Calculated properties

| Crystal | Symmetry | Case | Theory | BSE core-exciton binding energy of the first O K-edge peak [eV] | O K-edge linear dichroism [Mb] |
|---|---|---|---|---|---|
| (NO)(PF₆) (nitrosonium hexafluorophosphate) | I2₁3, #199 | element: O | BSE on r²SCAN | 8.5 | 0.00 |
| WO3 | P4/nmm | element: O, site: O1 | BSE on r²SCAN | -0.1 | 4.08 |
| CsWOF₆ | Cm, #8 | element: O | BSE on r²SCAN | 3.6 | 14.98 |